Computed values

With r2SCAN, we obtain for one F atom replacing one O atom in a-InGaZnO$_4$ (charge -1, as a fluoride ion, with two electrons trapped near it, with F bonded to Ga at 2.03 Å, In at 2.11 Å) (remark: a learned potential made the glass; in a larger cell the conduction band may take its electrons) a harmonic frequency of the defect's highest localized mode with the host clamped of 394 cm^-1 and a q$_{Bader}$ of that F of -0.77 e.